Computed values

With HISS+SOC, we obtain for an ordered Cd₀.₂Zn₀.₈Te(1 0 0) slab (No. 82) (19.4-Å-thick slab) a computed minimum direct band gap of 2.143 eV.
Calculations on Ni substituting for Pd in TaPd2 (Immm) (1 in 18) with DFT-r2SCAN yield an average DOS within approximately ±0.4 eV of the Fermi level of 0.563 states/eV per atom.
Calculations on TlSbO4 (Cmmm) with SOGGA (remark: without LO-TO splitting) yield a highest-frequency Γ mode without LO–TO splitting of 701 cm⁻¹.
Calculations on Ti3NbSi2 (Fmm2) with DFT-HSE06 (remark: doubtful: it includes the strain energy of another functional's geometry) yield a ΔE_mix vs. I4/mcm Ti₂Si and I4/mcm Nb₂Si of -23.02 meV/atom.